First-principles data

According to PBE, γ′-Fe3NiN has an electronic DOS g(EF) of 1.150 states/eV per atom, an electron spin polarization in an energy window around EF of -36.48 % and a maximum local spin moment of 2.170 μ_B.

According to PBE, Zn2SbI (P-6m2) (at a pressure of 0.5 GPa) has an electronic DOS g(EF) of 0.301 states/eV per atom and a Fermi-surface average of vF of 6.410 10⁵ m/s.

According to LDA, ordered Sn0.5Ge0.5 (I-4m2) (uniaxially strained by +1% along [110]) has an electronic DOS g(EF) of 0.442 states/eV per atom, a Fermi-surface average of vF of 12.67 10⁵ m/s and a σ (uniaxial, tension positive) of 1.120 GPa.

At the r2SCAN level, PtRu2GaAl2 (Cmmm) (at a pressure of 7.5 GPa) shows an electronic DOS g(EF) of 0.195 states/eV per atom.

According to PBEsol, VNiCu (Imm2) (+1.5% uniaxial strain along [001]) has an electronic DOS g(EF) of 0.689 states/eV per atom, a Fermi-surface average of vF of 3.423 10⁵ m/s, a ΔE vs. the undeformed cell of 1.971 meV atom⁻¹ and a σ (uniaxial, tension positive) of 3.655 GPa.

According to PBEsol, InGaNAs (P3m1) has an electronic DOS g(EF) of 0.342 states/eV per atom and a Fermi-surface average of vF of 4.482 10⁵ m/s.

According to LDA, hexagonal WC (P-6m2) has an electronic DOS g(EF) of 0.146 states/eV per atom.

At the BLYP level, TaV2MoCN3 (P3m1) (ε_biax = +2.4% in the (0001) plane) shows an electronic DOS g(EF) of 0.369 states/eV per atom.

According to PBE, Ni4GeSi3 (Pm) (at 16 GPa) has an electronic DOS g(EF) of 0.245 states/eV per atom.

According to PBEsol, TlBPAs (R3m) has an electronic DOS g(EF) of 0.162 states/eV per atom and a Fermi-surface average of vF of 5.914 10⁵ m/s.

At the r2SCAN level, Ag5As (R32) (ε_biax = +1.6% in the (0001) plane) shows an electronic DOS g(EF) of 0.171 states/eV per atom.

At the PBE level, BC2O (P2221) (on the lattice of BC2N) shows an electronic DOS g(EF) of 0.220 states/eV per atom.

At the LDA level, Pd (Fm-3m) shows an electronic DOS g(EF) of 2.303 states/eV per atom and a Fermi-surface average of vF of 2.843 10⁵ m/s.

At the WC level, NiAs-type PtSn (P63/mmc) (+2% uniaxial strain along [11-20]) shows an electronic DOS g(EF) of 0.389 states/eV per atom and a Fermi-surface average of vF of 9.361 10⁵ m/s.

According to LDA+SOC, RuSi2 (Fm-3m) has an electronic DOS g(EF) of 0.840 states/eV per atom and a Fermi-surface average of vF of 5.071 10⁵ m/s.

According to PBE, ordered Pb3P0.5As1.5 (R-3m) (ε_biax = +1.5% in the (0001) plane) (remark: doubtful: the k-mesh, or the interpolation on it, may be too coarse) has an electronic DOS g(EF) of 0.165 states/eV per atom.

According to WC, MoRuSi (P-62m) has an electronic DOS g(EF) of 1.218 states/eV per atom.

According to LDA, GaB3As4 (P3m1) has an electronic DOS g(EF) of 0.107 states/eV per atom.

According to PBE, La3ScAg4 (Im-3m) has an electronic DOS g(EF) of 0.921 states/eV per atom.

At the PBEsol level, Pd3Cd3Sb2 (Pm) (ε_biax = +1% in the (010) plane) shows an electronic DOS g(EF) of 0.419 states/eV per atom, a ΔE vs. the undeformed cell of 0.922 meV atom⁻¹ and an average of the two in-plane principal stresses (tension taken as positive) of 0.682 GPa.

At the rVV10 level, PdPbBi (I4mm) (+1.5% biaxial strain in the (001) plane) shows an electronic DOS g(EF) of 0.431 states/eV per atom and a Fermi-surface average of vF of 8.505 10⁵ m/s.

At the PBE+D3(BJ) level, SnCuO2 (P4mm) (remark: doubtful) shows an electronic DOS g(EF) of 0.432 states/eV per atom and a Fermi-surface average of vF of 3.441 10⁵ m/s.

According to r2SCAN, Mo2Co3Ni3 (Pmmm) (at the lattice parameters of Fe2Co3Ni3) has an electronic DOS g(EF) of 1.072 states/eV per atom.

At the r2SCAN+rVV10 level, Co4FePt3 (I4/mmm) (+1% biaxial strain in the (001) plane) shows an electronic DOS g(EF) of 0.834 states/eV per atom and a maximum local spin moment of 3.199 μ_B.